First-principles data

Calculations on an ordered monolayer of the thiol C4H10S (R-SH → RS* + ½ H2, R = butyl) on pristine (110) facet of Cu (5.58 molecules/nm², 1 per cell) with rev-vdW-DF2 (remark: this kind of calculation missed its lab check; without the metal adatoms that real thiolates bind; such changes were mostly too negative; a thicker slab binds a little more weakly) yield a change in work function after coating (Δφ) of -0.71 eV. With PBE0-D3(BJ)/SMD//B3LYP-D4, we obtain for the cleavage of the Sn–O bond by HF in water for the Sn(OH)3-OSn(OH)3 cluster model of SnO2 (1 further explicit water, etchant at 1 mol/L, an alternative to the lowest path found, a path on which the metal first binds the new group) (remark: this method missed its lab check; the metal has fewer neighbors than in many solids, so may react far more easily than its film; the metal may hold too few waters; ωB97M-V's barriers on metals are below measured ones; forms with a further bridge, which can be much lower, were left out) a maximum Gibbs energy rise from the reactants or any minimum to a later transition state at 25 °C of 47.4 kJ mol⁻¹. With rev-vdW-DF2//r²SCAN+rVV10, we obtain for the etch step (*CH2)2(*O)SiF + HF(g) + H2O(g) → (*CH2)2SiF2 + *OH + H2O(g) (HF breaking the Si-O back bond, with H2O as the proton's relay; CH2 in place of two of the site's O neighbours) on (101) surface of α-cristobalite SiO2 with a single-silanol density of 4.9 nm⁻² (A_cell = 1.63 nm²) (remark: not checked against measurements) a total adsorption energy of the two co-adsorbed reactants (negative for exothermic adsorption) of -1.32 eV, a ΔE (separated reactants → separated products) of 0.03 eV, an energy of reaction for the most favourable site examined, with reactants and products at infinite separation of -0.12 eV and a ΔE (separated reactants → adsorbed products) of -0.61 eV. With DFT-r2SCAN, we obtain for the H–Ca complex (H_i–Ca_Al) in wurtzite AlN (lowest-energy structure taken separately for each charge) (remark: not checked against measurements) an ε(+/0) − E_v of 0.08 eV, a pressure coefficient of the energy separation from the VBM up to the (+1/0) level of -1 meV/GPa and a pressure dependence of the (+1/0) level depth below E_C, d(E_C − E_T)/dP of 44 meV/GPa. Calculations on an In atom (with a share of the trapped electrons; neighbours O at 2.12, 2.13, 2.15 and 2.36 Å; nearest metal In at 2.90 Å; 1.72 Å from the defect) at an O vacancy holding one H (charge -1; as H on metal; the missing O was bonded to 4 In; nearest metals In at 1.7 Å, In at 1.8 Å, In at 2.2 Å, In at 2.4 Å and Zn at 3.2 Å) in amorphous 5:1:3 indium-gallium-zinc oxide with DFT-r2SCAN (remark: such values missed their lab check, which had only other elements; a learned potential made the glass; it may ionize in a larger cell; metals trap two of the electrons, and in HSE06 such forms are almost never as stable as charge +1) yield a ¹¹⁵In NQCC (C_Q) of -187 MHz and a η (EFG) of 0.46. Calculations on gaseous PdF(hfac)⁺ (cation of: fluoro(hexafluoroacetylacetonato)palladium) with ωB97M-V//ωB97X-D3(BJ) yield a ground state multiplicity M of 2. With r²SCAN+rVV10, we obtain for a single oxygen atom on the (10-10) face of ruthenium (remark: not checked against measurements; the slab's magnetism may be an artefact) an E_b of the adatom relative to the free atom (negative = bound) of -5.707 eV. With PBEsol on r²SCAN geometries, we obtain for an Zr atom occupying an Ta site in amorphous Ni50Ta50 (average over sites) (remark: not checked against measurements; a learned potential made the glass; only 2 sites gave a value) a substitution energy relative to bulk Zr and bulk Ta of 0.15 eV. Calculations on the reaction HF(g) → HF(surface, split or whole) on fluorinated monoclinic HfO2(001), with 7.6 bridging F per nm², after adsorbing 5.7 HF per nm² (1.05 nm² slab cell) with RPBE//r²SCAN+rVV10 (remark: not checked against measurements; a rebuilt layer, which a real surface needn't reach; the starting surface has a lower form) yield an average reaction energy from zero to this coverage of -0.81 eV and an average reaction energy from 3.8 per nm² to this coverage of -0.41 eV. Calculations on an O atom (bonded to 4 Ga; 3.53 Å from the defect) at an O vacancy with one H 2.9 Å away (charge -1; as H on metal; the missing O was bonded to 3 Ga; the metals nearest to the vacant site are Ga at 1.3 Å, Ga at 1.6 Å, Ga at 2.6 Å, Ga at 3.5 Å and Ga at 3.5 Å) in amorphous Ga2O3 with LAK on r²SCAN geometries (remark: such values missed their lab check; a learned potential made the glass; metals trap two of the electrons) yield a ¹⁷O NMR quadrupolar coupling parameter C_Q of 2.83 MHz. With rev-vdW-DF2, we obtain for NH-precovered Mo(110) (12.5 NH per nm²) with adsorbed H2 (slab cell with a surface area of 1.12 nm²) (remark: this method missed its lab check on clean surfaces) an E_ad (negative = bound) of -0.10 eV. Calculations on NF3 on a Si(100)-(2×1) slab whose dimer atoms each carry one F (molecular adsorption, coverage 0.85 nm⁻²) with r²SCAN+rVV10 (remark: not checked against measurements; at best metastable, as a reacted form is lower in r2SCAN+rVV10) yield an energy of adsorption, negative when adsorption is favorable of -0.27 eV.